Computed values

Si0.5Ge0.5(100)-(2×1), with one F on each dimer atom, etch step (*Si)2GeF2 + H(g) → (*Si)GeHF2 + *Si• (H• breaking the Ge-Si back bond, from the Ge side; once the site has reacted with 1 F2), at a site where one Ge atom starts bonded to F at 1.72, F at 1.77, Si at 2.39, Si at 2.40 Å, 1.22 nm² cell | r²SCAN+rVV10 (remark: one random arrangement of the alloy) | ZPE(product) − ZPE(separated reactants) 0.20 eV
Si(100)-(2×1), with one Br on each dimer atom, etch step (*Si)2SiBr2 + HBr(g) → (*Si)SiBr3 + *SiH (HBr breaking the Si-Si back bond; once the site has reacted with 1 Br2), 1.18 nm² cell | r²SCAN+rVV10 (remark: includes the strain of a crowded layer; one ligand starts as a bridge to another atom; other bonds change too) | ZPE(product) − ZPE(separated reactants) 0.06 eV
fluorinated α-Al2O3(0001), with 15.3 bridging F per nm², etch step *AlF3 + HCl(g) → *AlF3-Cl + H (on 1 O) (HCl splitting its H-Cl bond), 1.37 nm² cell | r²SCAN+rVV10 (remark: a surface atom is also pulled from its site; the reacting atom has left the lattice) | ZPE(product) − ZPE(separated reactants) 0.15 eV
(0001)-oriented 4H-SiC in which every outermost silicon atom carries one hydrogen atom, etch step (*C)3SiH + O(g) → (*C)3Si• + OH(g) (O• taking H), 0.98 nm² cell | r²SCAN+rVV10 (remark: on the hexagonally stacked one of this polytype's two terraces; other bonds change too) | zero-point correction ΔE_ZPE to the energy of reaction from isolated reactants to isolated products -0.01 eV
bare Pd(111), etch step Cl2(g) → 2 Cl (each on 3 Pd) (Cl2 breaking its Cl-Cl bond), 1.05 nm² cell | r²SCAN+rVV10 (remark: r2SCAN+rVV10's magnetism here may be an artefact) | ZPE(product) − ZPE(separated reactants) 0.02 eV
non-crystalline Si3N4 with surface concentrations [NH2] = 4.3 nm⁻² and [NH] = 4.3 nm⁻², etch step (*N)3SiF + HF(g) + NH3(g) → (*N)2SiF2 + *NH + NH3(g) (HF breaking the Si-N back bond, with NH3 as the proton's relay), at the Si that starts bonded to F at 1.60, N at 1.73, N at 1.76 and N at 1.78 Å, whose 1.73 Å bond breaks, 1.16 nm² cell | r²SCAN+rVV10 (remark: its edge-sharing tetrahedra may be unusually reactive; one patch of a glass that a learned potential made; one site of one small amorphous model; other bonds change too; the surface is metastable, as it has a lower form) | zero-point correction ΔE_ZPE to the energy of reaction from isolated reactants to isolated products 0.13 eV
Ge(100)-(2×1) saturated with coadsorbed OH and H (one of each per dimer, OH in a same-side arrangement along the row), etch step (*Ge)2(*GeH)Ge(OH) + HCl(g) → (*Ge)2(*GeH)GeCl + H2O(g) (HCl replacing OH), at the Ge that starts bonded to O at 1.80, Ge at 2.44, Ge at 2.45 and Ge at 2.52 Å, whose 1.80 Å bond breaks, 1.28 nm² cell | r²SCAN+rVV10 | zero-point correction ΔE_ZPE to the energy of reaction from isolated reactants to isolated products 0.06 eV
bare Si(001)-2×1 surface, reaction Sb (adatom) + Si (top layer) → Sb (top layer) + Si (adatom) (an adatom's exchange into the top layer), 2.36 nm² cell | r²SCAN+rVV10 (remark: a bare dimer is flat rather than buckled in some state; other bonds change too) | change in zero-point energy on reaction -0.02 eV
amorphous-phase HfAl2O5, reaction Hf-O + HF → Hf-F + H-O of one molecule with one Hf-O bond, at one 2.12 Å bond picked for a low transition state, with the attacked Hf bonded to 6 O, and the leaving O to 2 Al and 1 Hf at angles of 100° and 106° to the bond | r²SCAN+rVV10 (remark: a learned potential made the glass; the molecule falls apart with no barrier; the attacked bond doesn't fully break) | zero-point energy correction to the reaction energy (relative to the free gas and the empty glass) 0.11 eV
amorphous-phase HfSiO4, reaction Hf-O + HCl → Hf-Cl + H-O of one molecule with one Hf-O bond, at one 2.24 Å bond picked as typical, with the attacked Hf bonded to 6 O, and the leaving O to 1 Si and 2 Hf at angles of 104° and 127° to the bond | r²SCAN+rVV10 (remark: a learned potential made the glass; other bonds change too; the molecule splits at another bond first; the attacked bond doesn't fully break) | zero-point energy correction to the reaction energy (relative to the free gas and the empty glass) 0.16 eV
a-HfO2 with 6.7 OH/nm², reaction O-H* + ZrCp(NMe2)3 → O-Zr(C5H5)(NMe2)2* + HNMe2 (first ligand exchange), 1.19 nm² cell | r²SCAN+rVV10 (remark: one patch of a glass that a learned potential made; other bonds change too) | difference in zero-point energy between the separated products and the separated reactants (products minus reactants) 0.03 eV
bare rutile GeO2(110), etch step HBr(g) → Br (on 1 Ge) + H (on 1 O) (HBr splitting its H-Br bond, starting over Ge and O), 1.07 nm² cell | r²SCAN+rVV10 (remark: sensitive to the slab's thickness) | ZPE(product) − ZPE(separated reactants) 0.16 eV